First-principles data

La2BiNF (space group #119)
functional: DFT-r2SCAN
unscreened plasma energy of the conduction electrons: 3.92 eV
smallest eigenvalue of the unscreened plasma frequency tensor: 0.21 eV
lowest bulk plasmon energy: 6.66 eV
solar absorptance of an opaque sample: 58 %
T_lum (film thickness 10 nm): 79 %
spectral width of the hyperbolic regime: 1.31 eV

Sc3Co8In (space group #156)
functional: DFT-r2SCAN
dNN(Co–Co): 2.41 Å
nearest-neighbour bond length d(Sc–Co): 2.82 Å
nearest-neighbour bond length d(Co–In): 2.85 Å

NiRh2Zn (space group #119)
functional: DFT-r2SCAN
elastic stiffness C11: 283 GPa
elastic stiffness C12: 200 GPa
elastic stiffness C13: 179 GPa
elastic stiffness C33: 314 GPa
elastic stiffness C44: 113 GPa
elastic stiffness C66: 115 GPa

Y8PSe4S3 (space group #166)
functional: DFT-r2SCAN
nearest-neighbour bond length d(Y–P): 2.72 Å
nearest-neighbour bond length d(Y–S): 2.74 Å
nearest-neighbour bond length d(Y–Se): 2.93 Å